{"compound": "BeTe", "space_group": "F-43m", "system": "at 1 GPa", "method": "DFT-PBEsol", "mean phonon thermal conductivity κ_ph at a temperature of 300 K [W m⁻¹ K⁻¹]": 91.27, "isotropic average of the lattice thermal conductivity tensor at 300 K in the absence of isotopic disorder [W m⁻¹ K⁻¹]": 185.5}
{"compound": "GaAlN₂", "space_group": "P3m1", "system": "under biaxial strain of +2% in the (0001) plane", "method": "PET-OMAD-S (machine-learned potential)", "mean phonon thermal conductivity κ_ph at a temperature of 300 K [W m⁻¹ K⁻¹]": 135.9, "κ_L perpendicular to c at 300 K [W m⁻¹ K⁻¹]": 155.8, "κ_L,c(300 K) [W m⁻¹ K⁻¹]": 96.20, "isotropic average of the lattice thermal conductivity tensor at 300 K in the absence of isotopic disorder [W m⁻¹ K⁻¹]": 142.9}